First-principles data

Formula, Space group, Theory, Mean electron effective mass [m_e]
Tl3TeCl, C2/m, r²SCAN, 0.49
ScNbS4, C2/m, r²SCAN, 0.44
CsBrI2, R-3m, OFR2, 0.70
BaSrBiI, R3m, r²SCAN, 0.40
Mg2As2S4BrCl, Cm, GGA-PBEsol, 0.38
Mg2HgZn3Te6, P3m1, r²SCAN-L, 0.11
Sr2OBrI, C2/m, r²SCAN+D4, 0.36
AgCuHgSiS4, I-4, GGA-PBEsol, 0.11